Computed values

Task: estimate the DFT (PBEsol) result for Pb₃SnTi₂O₉ [P4/mmm, tetragonal].
Answer: volume 13 Å^3/atom

Task: estimate the DFT (PBEsol) result for rutile TiO₂ [P4₂/mnm, tetragonal].
Answer: bulk modulus 227 GPa
In the lab, it shows a bulk modulus of 213.6 GPa (rutile, single crystal, 298 K, isothermal, ultrasonic).